formula	symmetry	case	measured	theory	remark	computed band gap [eV]
Ti6Co5Fe	Immm	-	-	GGA-PBEsol	-	0.00
KCsAs3	Fmmm, #69	-	-	PBE0	-	1.46
GaSF	P3m1, #156	at 2 GPa	-	QSGW	-	6.21
Os3O6Br5Cl	Fmm2, #42	uniaxial strain ε = +2% along [100]	-	r²SCAN+D3(BJ)	-	0.00
AuTaF6	P42/mcm	-	-	HSE	-	3.70
Zn3Se2Te	I-4m2, #119	-	-	r²SCAN	-	1.57
ZrTe2	R-3m, #166	-	-	HLE17	-	0.00
GaAlPAs	Pmm2	-	-	TASK	-	2.12
Sc4AgNi2Cd	R-3m	-	-	HSE	-	0.00
GaIn4P4As	R3m, #160	fixed In4GaP4Sb cell	-	HSE	-	0.68
Ho2CN2O2	P-3m1, #164	at 10 GPa	-	r²SCAN	-	2.40
Ge4SiC3	P-6m2, #187	-	-	vdW-DF3-opt1	doubtful: the gap is so narrow that the bands may be crossed or inverted	0.13
Ag3VSe4	P-43m	-	-	PBE0	-	2.30
ReSTe	Cm, #8	-	-	HSE	-	0.00
TiSn3S7Se	R3m	-	-	GW (G0W0 from HSE06)	-	1.53
C6HBr2N3O6	C2, #5	at 1.5 GPa	-	GW (G0W0 from r²SCAN)	-	4.82
Ni2CuSn	Pmmn	-	-	HSE	-	0.00
InAlPAs	R3m	-	-	HSE	-	1.41
Rb2SiH6	Fm-3m, #225	-	-	HSE	-	3.16
CoScNa2O4	P2/m, #10	-	-	HSE12s	-	4.47
InSiS3	P-31m, #162	-	-	DFT-LDA	-	1.21
PdScLiGe	P4/nmm, #129	-	-	HSE	-	0.00
NiIr2	P-3m1, #164	-0.75% equibiaxial strain in (11-20)	-	N12	-	0.00
Eu2Zn7Al	P-4m2	-	-	GGA-PBEsol	-	0.00
Cu3TlSe2	C2/m, #12	under biaxial strain of +3% in the (001) plane, other dimensions fixed	-	r²SCAN50	-	3.42
ScY3O6	R-3, #148	uniaxial strain ε = +1.5% along [0001]	-	HSE	-	6.14
beta-ZrSi	-	uniaxial [001] strain of -3%, laterally clamped	unstrained ZrSi (B27, Pnma): band gap = 0 eV (metallic, no gap)	HSE	-	0.00
MnCa2S3	P-3m1, #164	-	-	PBEsol+DMFT	not the ground state	2.63
Ni5Pt3Ge3Si5	Cm, #8	at 6 GPa	-	r²SCAN+rVV10	-	0.00
AlFe2ScO6	P4/mmm, #123	-	-	HSEsol	-	0.00
Mg2Be4Se3Te3	P3m1	-	-	GW (G0W0 from HSE06)	-	2.50
Ga2In3NSb4	Imm2, #44	-	-	DFT-LDA	-	0.00